compound & system & theory & remark & result \\
\hline
pristine InP(110) & surface In atom (bonded to 3 P, and to N of the adsorbate; 0.3 Å below the adsorbate-free surface's top heavy atom) beside intact adsorbed SiMe3(NHSiMe3), 0.68 nm⁻² coverage & HSE06 ΔSCF on r2SCAN+rVV10 geometries & its lab check passed, but had no case like this & In 3d5/2 BE shift from the substrate signal 0.16 eV \\
adsorbate-free In2O3(111) in the bixbyite structure & surface In atom (bonded to 5 O, and to F of the adsorbate; 0.8 Å below the adsorbate-free surface's top heavy atom; one of 2 alike) beside reacted XeF2 (split into FXe (on O) and F (on In)), 0.56 nm⁻² coverage & PBEsol ΔSCF on r2SCAN+rVV10 geometries & its lab check passed, but had no case like this; other products may be lower & In 3d5/2 BE shift from the substrate signal 0.15 eV \\
clean Co(0001) surface & In atom (in C2H6In; bonded to 2 C, and to 2 Co of the surface) of the adsorbed product of the step InMe3 → InMe2* + Me*, 1.19 nm⁻² coverage & r2SCAN ΔSCF on r2SCAN+rVV10 geometries & not checked against measurements; the product may have lower forms & work-function-corrected In 3d5/2 core-level shift relative to In bonded to 3 C in gaseous InMe3 (adsorbate-free surface Φ added) -1.88 eV; initial-state part of the In 3d5/2 shift (relative to In bonded to 3 C in gaseous InMe3, after adding the adsorbate-free surface's work function) 1.00 eV; final-state (screening) part of the In 3d5/2 shift (relative to In bonded to 3 C in gaseous InMe3, after adding the adsorbate-free surface's work function) -2.88 eV \\
hydroxylated α-Al2O3(0001), with 15.3 bridging OH per nm² & In atom (bonded to 3 N, and to O of the surface) of intact adsorbed In(NMe2)3, coverage 0.73 per nm² & HSE06 ΔSCF on r2SCAN+rVV10 geometries & not checked against measurements & core-level In 3d5/2 binding-energy shift (relative to In bonded to 3 N in gaseous In(NMe2)3) -1.06 eV \\